Calculated properties

formula	case	theory	remark	average reaction energy from zero to this coverage [eV]
copper (110) surface, bare before adsorption, with 1.4 × 10¹⁴ S atoms/cm² adsorbed	reaction 1/2 S2(g) → S(surface), 0.72 nm^2 surface supercell	RPBE//r²SCAN+rVV10	r2SCAN+rVV10 missed its lab check	-1.96
Cl-exchanged α-cristobalite SiO2(101) (initially 4.9 single silanols per nm², 3.7 OH per nm² replaced by Cl)	reaction OH(surface) + 1/2 Cl2(g) → Cl(surface) + 1/2 O2(g) + 1/2 H2(g), 1.63 nm^2 surface supercell	rev-vdW-DF2//r²SCAN+rVV10	not checked against measurements	1.74
nickel (100) surface, bare before adsorption, with 4.2 × 10¹⁴ S atoms/cm² adsorbed	reaction S(g) → S(surface), 0.96 nm^2 surface supercell	r²SCAN+rVV10	this method missed its lab check	-6.19
tungsten (110) surface, bare before adsorption, with 14.2 × 10¹⁴ H atoms/cm² adsorbed	reaction H(g) → H(surface), 0.85 nm^2 surface supercell	rev-vdW-DF2//r²SCAN+rVV10	r2SCAN+rVV10 missed its lab check	-3.14